Simulation summary

We ran DFT-PBEsol on GeNiPdSi (space group P21) ((2,2) superlattice) and found that its formation energy per atom is -0.48 eV atom⁻¹.
We ran DFT (LDA) on AlAsInSb (space group Pmm2) (remark: doubtful: it includes the strain energy of another functional's geometry) and found that its formation energy per atom is -0.17 eV atom⁻¹.